Computed values

Formula & Space group & Case & Functional & Remark & Result \\
\hline
CH2NH2(a) → CHNH2(a) + H(a) on the Si-terminated (111) face of TiSi2, Strukturbericht C54 & - & - & RPBE//rev-vdW-DF2 & - & barrier height from the adsorbed reactant to the transition state 1.21 eV \\
Rh3Nb & P63/mmc & monocrystalline, zero surface specularity, mean over crystallographic orientations & RPBE + a Boltzmann size-effect model & not checked against measurements; its bulk resistivity comes from a calculation that missed its lab check & resistivity of a 5 nm wide square wire at 295 K 31.9 uOhm cm; resistivity of a 10 nm wide square wire at 295 K 22.0 uOhm cm; resistivity of a 20 nm wide square wire at 295 K 16.9 uOhm cm; resistivity of a 50 nm wide square wire at 295 K 13.9 uOhm cm \\
amorphous InGaZnO4 (cooled at 3 K/ps) & - & Zn atom (bonded to 4 O; 2.68 Å from the defect) at an O vacancy holding one H (charge -1; as H on metal; the missing O was bonded to 3 In; nearest metals In at 1.6 Å, In at 2.1 Å, In at 2.2 Å, Ga at 2.9 Å and Ga at 3.5 Å) & r2SCAN meta-GGA & not checked against measurements; a learned potential made the glass; metals trap two of the electrons, and in HSE06 such forms are almost never as stable as charge +1; without the cell's charged background, about 0.2 eV higher per unit of positive charge; with the core hole its sign may differ & Zn 1s BE shift (initial state only) vs. mean Zn BE of the defect-free film 0.56 eV; Zn 1s binding energy shift in the initial-state approximation, relative to the same atom without the defect 0.08 eV \\
Re(0001) (A3)/Cu(111) (A1) heterojunction & - & bottom-up sequence, lattice matching 13:16 (surface cells), largest strain 0.8%, in-plane rotation of close-packed rows 14° per successive crystal & PBEsol + Landauer transport & the same calculation in r2SCAN missed its lab check; an idealized interface & area-normalized resistance 1.38 fΩ m²; electron reflection coefficient R (mean), bottom Re side incidence 69.2 %; 1 − T̄ for electrons incident from the upper Cu (T̄ = mean transmission probability) 58.3 %; Landauer conductance per unit area 0.4635 ×10¹⁵ S/m² \\
amorphous In-Ga-Zn-O (In:Ga:Zn = 2:2:1) & - & Ga atom (bonded to 5 O; 3.82 Å from the defect) at interstitial H (charge -1; as a hydroxyl; nearest metals Zn at 2.3 Å, Ga at 2.4 Å, Ga at 2.4 Å, In at 2.8 Å and In at 2.9 Å) & LAK on r²SCAN geometries & such values missed their lab check; a learned potential made the glass; it may ionize in a larger cell; metals trap two of the electrons, and in HSE06 such forms are almost never as stable as charge +1; the sign means little, as η is near 1 & NQCC C_Q for Ga-71 -6.7 MHz \\
wurtzite SiC, 180° domain wall, (21-30) wall plane & - & IDB* structure, kink-kink separation 2.5 cells, kink-mediated wall motion using the existing kinks, ε_biax = -4% (⊥ polar axis) & r²SCAN+rVV10 & this method missed its lab check & normal expansion at the domain wall, δ_⊥ 2 pm \\
Ga dangling bond (backed by three N) with added OH near the interface of Al2SiO5 on GaN(0001) & - & depth 0.8 Å in the GaN, Ga-polar (0001) face against Al2SiO5, interface 1 & HISS & one site in one model; the site was built around H, so may be tight; a lower structure may be missing; the passivant also bonds to other atoms; not checked against measurements & BE relative to a free OH radical (positive = bound), charge state 0 initial and final 4.31 eV; binding energy (positive if bound) relative to a free OH radical (Fermi level at the VBM of GaN) 0.90 eV; binding energy (positive if bound) relative to a free OH radical (Fermi level at mid-gap of GaN) 2.93 eV; binding energy (positive if bound) relative to a free OH radical (Fermi level at the CBM of GaN) 4.31 eV \\
gaseous ZnEt(SiMe3) & - & name: ethyl(trimethylsilyl)zinc & ωB97M-V//ωB97X-D3(BJ) & not checked against measurements; the ion is at best metastable & electron affinity E(optimized neutral) − E(optimized anion) -0.24 eV; anion VDE 0.33 eV \\
Co(CH3C(O)CHC(CH2)O)* → Co* + CH3C(O)CHC(CH2)O* on Co(0001) & - & - & rev-vdW-DF2 & this method missed its lab check & barrier height from the adsorbed reactant to the transition state 0.68 eV \\
Ru(0001) (clean surface) & - & reaction PhPO3H2 → C6H6O3P* + H* (by C-H scission; PhPO3H2 = phenylphosphonic acid), surface cell area 1.01 nm² & RPBE//r²SCAN+rVV10 & not checked against measurements & adsorbed-product state energy with respect to the isolated reactants -0.54 eV \\
CCCC(ads) → CCC(ads) + C(ads) on Ir(211) & - & - & harmonic transition-state theory on optB88-vdW//rev-vdW-DF2 & the same calculation in rev-vdW-DF2 missed its lab check on barriers & log10 k_f(200 °C) in s⁻¹ 1.1; log10 k_f(300 °C) in s⁻¹ 3.2; log10 k_f(400 °C) in s⁻¹ 4.6; base-10 logarithm of the per-site reverse rate constant in s⁻¹ at 300 °C and unit coverages 0.6 \\
orthorhombic GeSe & - & B interstitial (B(i)) & DD-RSH-CAM & this charge state isn't settled & shortest B–Se bond length, q = +3 2.08 angstrom; shortest B–Se bond length, q = +1 2.04 angstrom; shortest B–Se bond length, q = 0 2.05 angstrom \\
cyclo[C(C)CHCHCHCH]* + * → cyclo[C(C)CCHCHCH]* + H* over Rh(211) & - & - & optB88-vdW//rev-vdW-DF2 & the same calculation in rev-vdW-DF2 missed its lab check & barrier height from the adsorbed reactant to the transition state 0.91 eV \\
F adatom on Co/Si-terminated CoSi(100) & - & - & rev-vdW-DF2 & - & adsorption-induced change in zero-point energy 0.05 eV; Bader charge on the adsorbate (net) -0.86 e; ΔWF on adsorption, 1.17 nm² per adsorbate 0.24 eV; upper end of the adsorbate's harmonic vibrational spectrum 582 1/cm \\
AlCl/Mo(110) & - & supercell area of 1.12 nm² & RPBE//rev-vdW-DF2 & not checked against measurements & mean adsorption energy per adsorbate at 0.9 per nm² (negative values mean binding) -2.40 eV; mean adsorption energy per adsorbate at 7.1 per nm² (negative values mean binding) -2.43 eV; mean adsorption energy per adsorbate at 8.9 per nm² (negative values mean binding) -2.40 eV; mean adsorption energy per adsorbate at 10.7 per nm² (negative values mean binding) -2.21 eV; mean adsorption energy per adsorbate at 11.6 per nm² (negative values mean binding) -1.92 eV; mean adsorption energy per adsorbate at 12.5 per nm² (negative values mean binding) -1.70 eV \\
a free-standing (111) film of 6 cation layers cut from polar orthorhombic (Pca21) ZrO2 & - & polar axis c, bare & one-shot HSE06 on r²SCAN+rVV10 orbitals and geometries & not checked against measurements; the k-mesh can miss a band edge & ionization energy at the positive polar face 6.08 eV; ionisation energy at the polarisation's negative face 7.91 eV; electron affinity of the positive polar surface 2.37 eV; E_vac − E_CBM at the negative polar face 4.20 eV; theoretical energy band gap (counting any surface states) 3.71 eV \\